{"compound": "amorphous Si3N4 with surface densities of 4.3 NH2 and 4.3 NH per nm²", "system": "reaction Mo(cht)(CO)3 → Mo(cht)(CO)2* + CO (Mo(cht)(CO)3 = tricarbonyl(cycloheptatriene)molybdenum) at a full inhibitor layer of acetylacetone (enol) (bound by Hacac + NH2* → C5H7O2* + NH3; 3.4 per nm²), 1.16 nm² cell, gas at 10 Pa", "method": "transition-state theory on optB88-vdW//r2SCAN+rVV10", "remark": "not checked against measurements; from a constrained structure, not a true saddle; its edge-sharing tetrahedra may be unusually reactive; one patch of a glass that a learned potential made; the final products' energy is unknown; the slab has a lower form; with estimated vibrations", "log10 of the net turnover frequency in s⁻¹ at 150 °C, neglecting competing reactions": -68.4, "log10 of the net turnover frequency in s⁻¹ at 250 °C, neglecting competing reactions": -55.7, "log10 of the net turnover frequency in s⁻¹ at 350 °C, neglecting competing reactions": -47.0}
{"compound": "a-SiO2 with an OH site density of 4.1 sites/nm²", "system": "reaction O-H* + HfCp2Me2 → O-Hf(C5H5)2Me* + CH4 (HfCp2Me2 = bis(cyclopentadienyl)dimethylhafnium) at a full inhibitor layer of trimethoxy(propyl)silane (bound by Si(nPr)(OMe)3 + H* → SiC5H13O2* + CH4O; 2.8 per nm²), 1.45 nm² cell, gas at 10 Pa", "method": "transition-state theory on r2SCAN+rVV10", "remark": "not checked against measurements; from a constrained structure, not a true saddle; one patch of a glass that a learned potential made; the final products' energy is unknown; the slab has a lower form; with estimated vibrations", "log10 of the net turnover frequency in s⁻¹ at 150 °C, neglecting competing reactions": -49.8, "log10 of the net turnover frequency in s⁻¹ at 250 °C, neglecting competing reactions": -40.7, "log10 of the net turnover frequency in s⁻¹ at 350 °C, neglecting competing reactions": -34.4}
{"compound": "W(110) (clean surface)", "system": "reaction Mo(cht)(CO)3 → Mo(cht)(CO)3* (between the inhibitors; Mo(cht)(CO)3 = tricarbonyl(cycloheptatriene)molybdenum) at a full inhibitor layer of bis(dimethylamino)dimethylsilane (bound by SiMe2(NMe2)2 → SiC4H12N* + C2H6N*; 1.3 per nm²), 1.48 nm² cell, gas at 10 Pa", "method": "transition-state theory on rev-vdW-DF2//r2SCAN+rVV10", "remark": "not checked against measurements; from a constrained structure, not a true saddle; the inhibitors move aside, over an unknown barrier; the top may be a constrained point on the way into the layer; with estimated vibrations", "log10 of the net turnover frequency in s⁻¹ at 150 °C, neglecting competing reactions": -19.2, "log10 of the net turnover frequency in s⁻¹ at 250 °C, neglecting competing reactions": -16.5, "log10 of the net turnover frequency in s⁻¹ at 350 °C, neglecting competing reactions": -14.6}
{"compound": "a-Al2O3 with an OH site density of 7.2 sites/nm²", "system": "reaction O-H* + AlMe2(OiPr) → O-AlMe2* + iPrOH (AlMe2(OiPr) = isopropoxodimethylaluminium) at a full inhibitor layer of aniline (bound by aniline + OH* → C6H6N* + H2O; 4.5 per nm²), less one molecule per cell,, 1.11 nm² cell, gas at 10 Pa", "method": "transition-state theory on ωB97M-V//r2SCAN+rVV10", "remark": "not checked against measurements; an unconfirmed saddle; one patch of a glass that a learned potential made; the slab has a lower form; with estimated vibrations", "log10 of the net turnover frequency in s⁻¹ at 150 °C, neglecting competing reactions": -2.1, "log10 of the net turnover frequency in s⁻¹ at 250 °C, neglecting competing reactions": -2.9, "log10 of the net turnover frequency in s⁻¹ at 350 °C, neglecting competing reactions": -3.3}
{"compound": "a-HfO2 with an OH site density of 6.7 sites/nm²", "system": "reaction O-H* + Hf(NMe2)4 → O-Hf(NMe2)3* + HNMe2 (Hf(NMe2)4 = tetrakis(dimethylamido)hafnium) at a full inhibitor layer of aniline (bound by aniline + OH* → C6H6N* + H2O; 4.2 per nm²), 1.19 nm² cell, gas at 10 Pa", "method": "transition-state theory on optB88-vdW//r2SCAN+rVV10", "remark": "not checked against measurements; a surface atom is drawn up, over an unknown barrier; an unconfirmed saddle; one patch of a glass that a learned potential made; with estimated vibrations", "log10 of the net turnover frequency in s⁻¹ at 150 °C, neglecting competing reactions": -21.9, "log10 of the net turnover frequency in s⁻¹ at 250 °C, neglecting competing reactions": -18.7, "log10 of the net turnover frequency in s⁻¹ at 350 °C, neglecting competing reactions": -16.6}